Computed values

1. amorphous SiO2 with 4.1 OH per nm², reaction O-H* + SiH3(nBu) → O-SiH2(nBu)* + H2 (SiH3(nBu) = butylsilane), 1.45 nm² cell, gas at 10 Pa: transition-state theory on rev-vdW-DF2//r²SCAN+rVV10 (remark: not checked against measurements; one patch of a glass that a learned potential made; the slab has a lower form) log10 k in s⁻¹ for the product desorption step at 250 °C 12.4